non-crystalline SiO2 carrying 4.1 OH per nm² of surface, C atom (in C3H9OSi; bonded to 3 H and C) of the adsorbed product of the step O-H* + SiHMe(OEt)2 → O-SiHMe(OEt)* + EtOH, adsorption density 0.69 nm⁻²
functional: PBEsol ΔSCF on r2SCAN+rVV10 geometries
remark: not checked against measurements; one small patch, and a learned potential made the glass; the surface is metastable, as it has a lower form; the product may have lower forms
core-level C 1s binding-energy shift (relative to C bonded to 3 H and C in gaseous SiHMe(OEt)2): -0.23 eV

aminated (001)-oriented monoclinic HfO2 with surface densities of 3.8 nm⁻² for bridging NH2 and 3.8 nm⁻² for bridging OH, C atom (bonded to 3 H and C; one of 2 alike) of intact adsorbed iPrOH, adsorption density 0.95 nm⁻²
functional: HSE06 ΔSCF on r2SCAN+rVV10 geometries
remark: not checked against measurements; the surface is metastable, as it has a lower form
carbon 1s binding-energy shift relative to gas-phase (CH3)2CHOH C bonded to 3 H and C, averaged over 2 such atoms: -0.39 eV